Calculated properties

As vacancy near the Al2O3/cation-terminated In0.5Ga0.5As(001) interface, distance into In0.5Ga0.5As from interface 1: 4.9 Å (upper cation-terminated (001) face of In0.5Ga0.5As, Al2O3 overlayer) by HSE06 (remark: one site in one model; shallow levels aren't counted; includes a wider rearrangement of the stack) → thermodynamically stable charge state for all Fermi levels in the In0.5Ga0.5As gap 1 e